First-principles data

a free-standing (001) film of 6 cation layers cut from antipolar orthorhombic (Pbca) Hf0.5Zr0.5O2, indexed on a 10.0 × 5.2 × 5.1 Å cell, Hf and Zr in alternate planes, with 2 HF taken up on each face per 53 Å² cell / r2SCAN on r2SCAN+rVV10 geometries (remark: not checked against measurements; sensitive to the arrangement of H) / magnitude of the difference between its faces' vacuum levels: 0.00 eV